Simulation summary

| compound | symmetry | system | method | remark | result |
|---|---|---|---|---|---|
| alpha-quartz GeO2 | P3121 | vacancy of O, charge 0, atom: Ge with 3 O at 1.77 to 1.78 Å and 1 Ge at 2.51 Å, 1.5 Å from the defect | PBEsol ΔSCF on r2SCAN geometries | such values missed their lab check | ΔE_B(Ge 2p) relative to the perfect crystal -0.29 eV |
| monoclinic ZrO2 | P21/c | Cl on O's site next to Ge on Zr's site, charge +1, on the O site with 3 Zr at 2.05 to 2.16 Å, atom: Ge with 5 O at 1.83 to 1.96 Å and 1 Cl at 2.32 Å, part of the defect | HSE06 ΔSCF on r2SCAN geometries | such values missed their lab check | Ge 2p BE shift referenced to the germanium-on-zirconium defect with charge 0 0.29 eV |